Calculated properties

1. orthorhombic N6Ti4Y [Cmcm, #63]: DFT-r2SCAN bulk elastic modulus 238 GPa
2. tetragonal Be5P2Si [I-4m2, #119]: r2SCAN+rVV10 bulk elastic modulus 97 GPa
3. GdY3COCl4 [P3m1]: DFT-r2SCAN bulk elastic modulus 26 GPa
4. triclinic Fe6Li10O32P8V [P1, #1]: r2SCAN+U bulk elastic modulus 91 GPa